First-principles data

formula & symmetry & case & method & result \\
\hline
Ag$_{3}$Mg & Pmmm, #47 & - & HISS & DOS within ~0.2 eV of E$_{F}$ 0.236 states/eV per atom; average electron speed at the Fermi level 12.49 10⁵ m/s \\
Al$_{5}$Ta$_{3}$ & Cmmm, #65 & - & WC & DOS within ~0.2 eV of E$_{F}$ 0.501 states/eV per atom \\
NiRu$_{2}$W & P4/mmm, #123 & -2% [001] uniaxial strain & DFT-HSE06 & DOS within ~0.2 eV of E$_{F}$ 0.336 states/eV per atom; average electron speed at the Fermi level 7.061 10⁵ m/s; total energy per atom referenced to zero strain 4.478 meV/atom; axial stress under uniaxial loading (tensile positive) -5.152 GPa \\
BaYPd2P2 & P-3m1 & - & DFT-PBEsol & DOS within ~0.2 eV of E$_{F}$ 0.240 states/eV per atom; G$_{Hill}$ 41.47 GPa; Hill-averaged Young's modulus 108.8 GPa; elastic modulus C$_{11}$ 180.1 GPa; elastic modulus C$_{12}$ 99.89 GPa; elastic modulus C$_{13}$ 51.14 GPa \\
IrRhCdGa & F-43m & - & DFT-HSE06 & DOS within ~0.2 eV of E$_{F}$ 0.236 states/eV per atom; average electron speed at the Fermi level 9.742 10⁵ m/s \\
hexagonal HfB$_{2}$ & - & +2% [1-100] uniaxial strain & DFT-PBEsol & DOS within ~0.2 eV of E$_{F}$ 0.099 states/eV per atom; total energy per atom referenced to zero strain 6.821 meV/atom; axial stress under uniaxial loading (tensile positive) 11.01 GPa \\
TaAl2 & P6/mmm & on the lattice of ZrAl2 & rSCAN & DOS within ~0.2 eV of E$_{F}$ 0.993 states/eV per atom; average electron speed at the Fermi level 3.698 10⁵ m/s \\
Zr$_{6}$C$_{2}$N & P-31m, #162 & - & DFT-HSE06 & DOS within ~0.2 eV of E$_{F}$ 0.634 states/eV per atom \\
LiCsO$_{2}$Cl & Cm, #8 & - & LAK & DOS within ~0.2 eV of E$_{F}$ 0.850 states/eV per atom \\
Ti$_{2}$Se & P6$_{3}$/mmc, #194 & -2.4% equibiaxial strain in (0001) & DFT-PBEsol & DOS within ~0.2 eV of E$_{F}$ 0.526 states/eV per atom; total energy per atom referenced to zero strain 12.74 meV/atom; ⟨σ$_{∥}$⟩ (tension positive) -5.319 GPa \\
PtWS$_{3}$Se & P3m1, #156 & - & DFT-HSE06 & DOS within ~0.2 eV of E$_{F}$ 0.121 states/eV per atom \\
BiLuYO$_{2}$ & I4mm, #107 & - & optPBE-vdW & DOS within ~0.2 eV of E$_{F}$ 0.124 states/eV per atom \\
HfTiCu4In2 & P4/mmm & - & OFR2 & DOS within ~0.2 eV of E$_{F}$ 0.400 states/eV per atom \\
AgTiZr & I4mm, #107 & -1% [100] uniaxial strain & DFT-PBEsol & DOS within ~0.2 eV of E$_{F}$ 0.790 states/eV per atom; average electron speed at the Fermi level 3.082 10⁵ m/s; total energy per atom referenced to zero strain 0.709 meV/atom; axial stress under uniaxial loading (tensile positive) -1.026 GPa \\
AlInPd$_{2}$ & P4/mmm, #123 & - & WC+SOC & DOS within ~0.2 eV of E$_{F}$ 0.330 states/eV per atom; average electron speed at the Fermi level 8.558 10⁵ m/s \\
Ti3Rh & Pm-3n & - & PBEsol+SOC & DOS within ~0.2 eV of E$_{F}$ 1.472 states/eV per atom \\